Simulation summary

- reaction of H₃O⁺(aq) with the InP model cluster InCl₂(H₂O)-PH₂ that hydrolyzes the In–P bond, 3 extra explicit H2O, [etchant] = 1 M, hydrolysis pathway: r2SCAN-D4/SMD//B3LYP-D4 (remark: this method missed its lab check; includes the metal's uptake of water; the metal may hold too few waters) Gibbs energy of the reactant complex relative to the separated reactants (25 °C) 20.9 kJ/mol, Gibbs energy of the first transition state relative to the separated reactants (H transfer, 25 °C) 61.8 kJ/mol, Gibbs energy of the intermediate relative to the separated reactants (with the bond whole and no new group other than water on the metal, 25 °C) 3.2 kJ/mol, Gibbs energy of the second transition state relative to the separated reactants (In-P breaks, 25 °C) 22.2 kJ/mol, Gibbs energy of the product complex relative to the separated reactants (25 °C) 9.7 kJ/mol
- single Ti atom on freestanding 1H-NbS₂ monolayer with one S vacancy in the top S layer, initial adsorption site, atom arriving from below: rev-vdW-DF2 Bader charge of Ti 1.39 e, Hirshfeld moment of Ti 0.00 μB, net spin moment 0 μB, shortest Ti-S distance 2.22 Å, shortest Ti-Nb distance 2.99 Å
- amorphous In-Ga-Zn-O (In:Ga:Zn = 2:2:1), O atom (bonded to 1 In, 1 Ga and 1 Zn at 1.78 to 2.16 Å), pristine, quenched model 4: HSE06 on r2SCAN geometries (remark: such values missed their lab check; a learned potential made the glass) quadrupole coupling C_Q of ¹⁷O -3.63 MHz
- indium zinc oxide (amorphous, 5 In per 1 Zn), Zn atom (bonded to 4 O; 3.74 Å from the defect) at interstitial H (charge -1; as a hydroxyl; nearest metals In at 2.4 Å, In at 2.7 Å, In at 2.7 Å, In at 2.7 Å and In at 2.8 Å): r²SCAN (remark: such values missed their lab check; a learned potential made the glass; it may ionize in a larger cell; metals trap two of the electrons, and in HSE06 such forms are almost never as stable as charge +1) quadrupole coupling C_Q of ⁶⁷Zn -25.1 MHz, field-gradient asymmetry η 0.56
- reaction Ti(N(CH3)2)2* + H* → Ti(N(CH3)2)* + HN(CH3)2* on Al-terminated Al3Ti(110): harmonic transition-state theory on optB88-vdW//rev-vdW-DF2 (remark: the same calculation in rev-vdW-DF2 missed its lab check on barriers; the saddle is only one stage's, and another may be higher; DFT didn't follow the whole path) log10 of the forward rate constant in s⁻¹ (200 °C, per site at unit coverages) -3.2, log10 of the forward rate constant in s⁻¹ (300 °C, per site at unit coverages) -0.2, log10 of the forward rate constant in s⁻¹ (400 °C, per site at unit coverages) 2.0
- removal of one oxygen atom from an isolated GeO(OH) molecule to leave Ge(OH): r2SCAN-D4//ωB97X-D3(BJ) (remark: not checked against measurements) bond dissociation energy at 0 K 4.34 eV
- Rh self-adatom on Rh(111) with 25 at.% W in the outermost layer: r2SCAN+rVV10 (remark: not checked against measurements; the program warned about an electronic state; the slab's magnetism may be an artefact; the added element's arrangement is assumed) hopping diffusion barrier in the easiest direction 1.013 eV
- gaseous Co(CO)(NO)(PF3), name: carbonyl(nitrosyl)(trifluorophosphine)cobalt: binary-encounter-Bethe (BEB) theory on Hartree-Fock orbitals with an ωB97M-V threshold (remark: not checked against measurements; its ionization threshold is unsure; Hartree-Fock's electronic state may differ from DFT's; spin-contaminated) total electron-impact ionization cross section at 10 eV 0.165 Å², total electron-impact ionization cross section at 12 eV 0.463 Å², total electron-impact ionization cross section at 15 eV 0.946 Å², total electron-impact ionization cross section at 20 eV 2.15 Å², total electron-impact ionization cross section at 30 eV 5.65 Å², total electron-impact ionization cross section at 50 eV 9.80 Å²
- Si-terminated PtSi(011) slab (axes b < a < c) carrying adsorbed PtCl₂(CO)₂: RPBE//rev-vdW-DF2 (remark: the same calculation in rev-vdW-DF2 missed its lab check; a pose with a barely broken bond is lower; some starts fell apart, so it may be short-lived) adsorption energy (negative if bound) -0.18 eV, formation energy (against Pt(s), CH4(g), H2O(g), HCl(g) and H2(g)) 4.01 eV
- 2L PtS₂ with antiparallel AbC-AcB stacking order, compressed along the stacking direction at 8 GPa, stacking written bottom first, anions in caps: optB86b-vdW (remark: not checked against measurements; sensitive to the choice of valence shells) interlayer spacing between the facing atomic planes 2.281 Å
- cubic gallium monoarsenide, P substitutional on Ga, net spin moment: 1 μB for charge +1, 0 μB for charge 0, metastable defect configuration for charge 0: r²SCAN (remark: the same atoms are lower as another defect; such energies were too low in their lab check) vertical emission energy if radiative (electron capture at charge +1) 0.10 eV, vertical photoionization energy (electron release from charge 0) 0.35 eV, vertical emission energy if radiative (hole capture at charge 0) 0.61 eV, vertical photoionization energy (hole release from charge +1) 0.85 eV
- RuO₄ on the rutile SnO₂ (110) surface, bare, associative (non-dissociative) adsorption at 0.78 nm⁻²: HSE06-D3//r2SCAN+rVV10 (remark: not checked against measurements; depends on the slab's thickness) adsorption energy (negative if bound) -1.14 eV
- SiBr(g) + e⁻ → Si(g) + Br⁻(g): ωB97M-V//ωB97X-D3(BJ) (remark: not checked against measurements) thermochemical threshold energy at 0 K 0.50 eV
- gaseous Sb(SiMe3)3, name: tris(trimethylsilyl)antimony: B2GP-PLYP-D3(BJ)//ωB97X-D3(BJ) (remark: not checked against measurements) vertical ionization energy 7.46 eV, adiabatic ionization energy 6.68 eV
- indium zinc oxide (amorphous, 1 In per 2 Zn), Zn atom (neighbours O at 1.86 and 1.89 Å; nearest metal In at 3.01 Å; 1.89 Å from the defect) at an O vacancy (charge +1; the missing O was bonded to 1 In and 3 Zn; nearest metals Zn at 1.9 Å, Zn at 2.5 Å, In at 2.5 Å, Zn at 2.7 Å and Zn at 3.0 Å): r²SCAN (remark: not checked against measurements; a learned potential made the glass; the isotropic part lacks core polarization; this form is never the stable one in HSE06) isotropic ⁶⁷Zn hyperfine coupling 252 MHz, principal ⁶⁷Zn hyperfine value (smallest in size) 242 MHz, principal ⁶⁷Zn hyperfine value (middle in size) 248 MHz, principal ⁶⁷Zn hyperfine value (largest in size) 267 MHz
- gaseous TiFCl3, name: trichlorofluorotitanium: ωB97X-D3(BJ) Hirshfeld charge on the Ti atom 0.52 e, Hirshfeld charge on the F atom -0.19 e, Hirshfeld charge on each Cl atom -0.11 e
- the second transition state in the aqueous cleavage of the Si-N bond of Si(NHSiH3)(OSiH3)(OH)-NHSiH3 (a cluster model of silicon oxynitride) by acid hydrolysis with H3O⁺, 3 further explicit waters, etchant at 1 mol/L, associative path; at this point: H transfer: B3LYP-D4/C-PCM Si-N distance (bond to the leaving group) 2.003 Å, magnitude of the imaginary frequency 526 cm-1
- dissociation of adsorbed Al(CH₃O)(CH₃)₂ into adsorbed Al(CH₃O)(CH₃) and CH₃ on the Al-terminated Al₃Ta(110) surface: r2SCAN+rVV10//rev-vdW-DF2 (remark: the same calculation in rev-vdW-DF2 missed its lab check; only an estimate, as no saddle converged; the top lies below the separated reactants or products) activation barrier from the adsorbed reactant 0.15 eV, energy of the transition state relative to the gas-phase reactant -2.09 eV
- bare Mo(110), ordered monolayer of the amine C8H19N (R-NH2 → RNH2*, R = octyl), 4.09 molecules per nm², 2 per cell: BEEF-vdW on rev-vdW-DF2 geometries (remark: this kind of calculation missed its lab check; such changes were mostly too negative) change in work function on coating -2.39 eV
- the reaction Ru(tmm)(CO)3* → Ru(CO)3* + tmm* on Ru(0001) precovered with 10.1 O per nm², 1.59 nm² cell, tmm: trimethylenemethane: r2SCAN+rVV10//rev-vdW-DF2 (remark: the same calculation in rev-vdW-DF2 missed its lab check on clean surfaces' barriers; the barrier may be far too high, as the path may not begin at the reactant's lowest pose; DFT didn't follow the whole path) activation barrier from the adsorbed reactant 1.97 eV, energy of the transition state relative to the gas-phase reactant -0.06 eV
- gas-phase dissociation Ta(NMe2)2 → Ta(NMe2) + NMe2: ωB97M-V//ωB97X-D3(BJ) (remark: not checked against measurements) bond dissociation energy at 0 K 3.87 eV
- reduced-density amorphous InGaZnO₄ (ρ = 5.53 g cm⁻³), In atom (with a share of the trapped electrons; neighbours O at 2.14, 2.16 and 2.18 Å; nearest metal Zn at 2.54 Å; 2.04 Å from the defect) at an O vacancy holding one H (charge -1; as H on metal; the missing O was bonded to 2 In, 1 Ga and 1 Zn; nearest metals Zn at 1.6 Å, In at 2.0 Å, In at 2.7 Å, Ga at 3.3 Å and Zn at 3.4 Å): r2SCAN ΔSCF (remark: not checked against measurements; a learned potential made the glass; metals trap two of the electrons, and in HSE06 such forms are almost never as stable as charge +1; includes a lasting rearrangement of the glass; without the cell's charged background, about 0.2 eV higher per unit of positive charge) core-level In 3d binding-energy shift (relative to its element's mean in the defect-free film) -0.34 eV
- O vacancy in amorphous In–Ga–O with a cation ratio In:Ga of 1:5, mean of the samples: r²SCAN (remark: a learned potential made the glass; not checked against measurements) long-range migration barrier from the deepest site (charge +2) 1.52 eV
- Rb2SbBr6 (space group Fm-3m), r2SCAN structure: r2SCAN + spin-orbit coupling (remark: without dispersion, so weakly bound layers or chains may lie too far apart) ballistic conductance per area (across the (001) plane) 0.102 ×10¹⁵ S/m², ballistic conductance per area (across the (110) plane) 0.117 ×10¹⁵ S/m², ballistic conductance per area (across the (111) plane) 0.122 ×10¹⁵ S/m²